{"compound": "Au2PtBa3As3", "space_group": "R32", "method": "optB88-vdW", "heat of formation [eV per atom]": -1.05}
{"compound": "ordered BaSe0.25S0.5Te0.25", "space_group": "Pmmm", "method": "DFT (r2SCAN)", "heat of formation [eV per atom]": -2.30}
{"compound": "Au5Cr", "space_group": "Cmmm", "system": "under biaxial strain of -0.75% in the (001) plane", "method": "r2SCAN+rVV10", "near-Fermi-level density of states (DOS, window half-width ≈ 0.4 eV) [states/eV per atom]": 0.315, "maximum spin magnetic moment on a single atom [μ_B]": 3.948}
{"compound": "AuO", "space_group": "P42/mmc", "method": "DFT (r2SCAN)", "min. optical phonon freq. at Γ (imag. as negative) [cm^-1]": 104.8}
{"compound": "Tl2MoNaF6", "space_group": "Fm-3m", "system": "under biaxial strain of +2% in the (111) plane", "method": "DFT (LDA)", "maximum spin magnetic moment on a single atom [μ_B]": 2.519}
{"compound": "ordered Mg0.5Hg0.25Zn0.25Se0.25Te0.75", "space_group": "Cm", "method": "SOGGA", "electron effective mass [m₀]": 0.06}
{"compound": "AuCaAs", "space_group": "P63mc", "method": "SevenNet-l3i5 (machine-learned potential)", "Voigt–Reuss–Hill shear modulus [GPa]": 19.23, "isotropic Young's modulus in the Voigt–Reuss–Hill (VRH) scheme [GPa]": 51.26, "c11 [GPa]": 116.5, "c12 [GPa]": 81.25, "c13 [GPa]": 23.87, "c33 [GPa]": 48.37}
{"compound": "ordered Cd0.5Hg0.5S", "space_group": "I-42d", "system": "under biaxial strain of +1% in the (100) plane", "method": "Stillinger-Weber (force field)", "remark": "without LO-TO splitting", "top zone-centre optical mode [cm^-1]": 365}
{"compound": "SnCu2S3", "space_group": "Cmc21", "method": "hybrid DFT (HSE06)", "electron effective mass [m₀]": 0.15}
{"compound": "ordered In0.5Ga0.5As0.25Sb0.75", "space_group": "Pmm2", "method": "hybrid DFT (HSE06)", "volume [Å^3/atom]": 30.3}
{"compound": "Rb2SrMgBi2", "space_group": "P-4m2", "method": "AM05", "calculated minimum direct energy gap [eV]": 0.569}
{"compound": "Al3Ag", "space_group": "C2/c", "system": "keeping the CuAl3 lattice", "method": "DFT (r2SCAN)", "calculated E_gap [eV]": 0.00}
{"compound": "Sr4Sb2O", "space_group": "I4mm", "method": "DFT (LDA)", "calculated minimum direct energy gap [eV]": 0.941}
{"compound": "Co2FeSi", "space_group": "Fm-3m", "system": "+2.25% biaxial strain in the (001) plane", "method": "PET-OMat-S (machine-learned potential)", "E_strain [meV atom⁻¹]": 5.451, "mean in-plane stress σ_∥ (positive = tensile) [GPa]": 3.816}
{"compound": "SiTe2", "space_group": "I-42d", "method": "PBEsol on HSE06 bands+SOC", "electron mobility averaged over all directions at 300 K [cm² V⁻¹ s⁻¹]": 74.17, "basal-plane electron mobility at 300 K [cm² V⁻¹ s⁻¹]": 67.69, "μ_e along c at 300 K [cm² V⁻¹ s⁻¹]": 87.13, "directionally averaged hole mobility at 300 K [cm² V⁻¹ s⁻¹]": 180.5, "μ_h in the basal plane at 300 K [cm² V⁻¹ s⁻¹]": 157.5, "hole mobility along the c axis at 300 K [cm² V⁻¹ s⁻¹]": 226.6}
{"compound": "CuIrSc2", "space_group": "Fm-3m", "system": "under biaxial strain of +0.8% in the (110) plane", "method": "DFT-PBEsol", "min. optical phonon freq. at Γ (imag. as negative) [cm^-1]": 97.89}